Simulation summary

Compound	Space group	Case	Functional	Result
Cd2SSe	Pm	-1.5% uniaxial strain along [100]	PBEsol	longest Cd–X distance (X = first-shell neighbor) 2.639 Å; mean strain normal to the load axis 0.541 %
CdGeO2Br2	Pmm2	-	PBE+D3(BJ)	longest Cd–X distance (X = first-shell neighbor) 2.212 Å
cadmium selenate	Cmcm, no. 63	+0.75% uniaxial strain along [100]	PBE	longest Cd–X distance (X = first-shell neighbor) 2.382 Å; mean strain normal to the load axis -0.310 %
Pb₃CdS₄ (lead cadmium sulfide)	Pmmm, no. 47	+2% biaxial strain in the (001) plane	r2SCAN	longest Cd–X distance (X = first-shell neighbor) 3.003 Å; perpendicular strain ε_⊥ along the (001) normal -1.512 %